First-principles data

[optB88-vdW//rev-vdW-DF2] reaction Ru(cymene)(tmm)* → Ru(cyclo[C(C(CH3)2)CHCHC(CH3)CHCH])(tmm)* + H* on Ru(0001) precovered with 3.8 NH per nm², 1.59 nm² cell, cymene: p-cymene, tmm: trimethylenemethane (remark: the same calculation in rev-vdW-DF2 missed its lab check on clean surfaces' barriers): activation barrier from the adsorbed reactant = 0.46 eV, energy of the transition state less that on the clean surface, both relative to the gas = 0.96 eV
[optB88-vdW//rev-vdW-DF2] the reaction MoO2(acac)2* → MoO2(CH3C(O)CC(CH3)O)(acac)* + H* on Mo(110) precovered with 14.3 Al per nm², 1.75 nm² cell, acac: acetylacetonate (remark: the same calculation in rev-vdW-DF2 missed its lab check on clean surfaces' barriers; the barrier may be too high, as the path starts above the reactants' lowest state): activation barrier from the adsorbed reactant = 1.11 eV, energy of the transition state relative to the gas-phase reactant = -4.29 eV, energy of the transition state less that on the clean surface, both relative to the gas = 0.98 eV
[rev-vdW-DF2] reaction Rh(C2H4)2(Cp)* → Rh(C2H4)(Cp)* + C2H4* on Rh(211) precovered with 11.2 H per nm², lateral cell area: 1.78 nm² (remark: this method missed its lab check on clean surfaces' barriers; an adsorbate's ring lies on the surface, and has nearly left its metal; an adsorbed state may be short-lived; further bonds break past the saddle): activation barrier from the adsorbed reactant = 0.01 eV
[r2SCAN+rVV10//rev-vdW-DF2] reaction chd* → cyclo[CH2CHCHCHCHCH]* + H* on Ir(111) precovered with 2.5 Me-amd per nm², 1.61 nm² cell, Me-amd: N,N'-dimethylacetamidinate, chd: 1,3-cyclohexadiene (remark: the same calculation in rev-vdW-DF2 missed its lab check on clean surfaces' barriers): activation barrier from the adsorbed reactant = 0.69 eV